Simulation summary

compound; symmetry; theory; bulk modulus [GPa]
Zr4RhAg; P4/mmm; r2SCAN; 122
Pb3Se2O6I2; C2/c; r2SCAN; 21
Li4Sn3Se8; R-3m; r2SCAN; 38
YAB (YAl3B4O12); R32; r2SCAN; 205
W2NbFeLi4O12; P1; r2SCAN+U; 121
Mg3FeAl9Si5; P-62m; r2SCAN; 91
AlCu16Ba7O16; I-42m; PBEsol; 77
ordered Co3Ge0.5Si0.5; P4/mmm; r2SCAN; 213
LiH2SeI; Pmma; r2SCAN+D4; 14
MgKBO3; P2_13; r2SCAN; 62
RuAl6Lu17O36; P1; r2SCAN; 170
Rh6TmSi4; P-6m2; r2SCAN; 223
defect chalcopyrite In2CdSe4; -; r2SCAN+rVV10; 33
ZnNi8Si2; C2/m; r2SCAN; 200
Ga2MoTi3; P-3m1; PBEsol; 155
Pt15MnSe16; Fmm2; r2SCAN; 105
Heusler SnPd2Sc; Fm-3m; r2SCAN; 138
MgZn4Se5; I-4; r2SCAN+rVV10; 64
Cu2ZnSiTe2Se2; C2; r2SCAN+rVV10; 65
NiMg2Ge2; C2/m; r2SCAN; 85
RuLaSiN; P4/nmm; r2SCAN; 70
Ti2LuNaO6; Pmn2_1; r2SCAN; 179
InIBr; C2; r2SCAN+rVV10; 12
Ta2SrBaO7; Immm; r2SCAN+rVV10; 137